Calculated properties

When Sr$_{2}$GaAl$_{2}$Ge (Pmm2, No. 25) is calculated with DFT-PBEsol, the lattice constant a is 4.347 Å, the lattice constant b is 4.704 Å and the lattice constant c is 7.516 Å.
When the (11-20) surface of InGaAl2P4 (R3m) (5.9 Å film) is calculated with DFT-r2SCAN, the ionization energy is 5.7 eV.